Crystal; Theory; Distance to the nearest V atom (at its lowest site) [Å]; Height above the clean surface's outermost atom (at its lowest site) [Å]; Bader charge (at its lowest site) [e]; Magnitude of its Hirshfeld spin moment (at its lowest site) [μB]
lone Au ad-atom on V(110); DFT-PBEsol; 2.53; 2.00; -0.69; 0.00